{"formula": "wurtzite AlN", "sg": "P63mc", "case": "Zn on Al's site next to interstitial H, charge +1, spin 1/2, about Cs symmetry, nucleus: Al with 4 N at 1.86 to 1.94 Å, 1.94 Å from the atom with the most spin", "xc": "HSE06", "remark": "the isotropic part lacks core polarization", "²⁷Al isotropic hyperfine coupling constant [MHz]": -21.0, "²⁷Al anisotropic hyperfine constant b (A∥ = a + 2b) [MHz]": 1.22}
{"formula": "alpha-aluminum(III) oxide", "sg": "R-3c", "case": "defect pair of calcium replacing aluminum and nitrogen replacing oxygen, charge +1, spin 1/2, about C1 symmetry, nucleus: Al with 4 O at 1.75 to 2.13 Å and 1 N at 1.88 Å, 1.88 Å from the atom with the most spin", "xc": "r2SCAN on HSE06 geometries", "remark": "this charge is never the stable one; the isotropic part lacks core polarization", "²⁷Al isotropic hyperfine coupling constant [MHz]": -4.51, "²⁷Al anisotropic hyperfine constant b (A∥ = a + 2b) [MHz]": 2.11}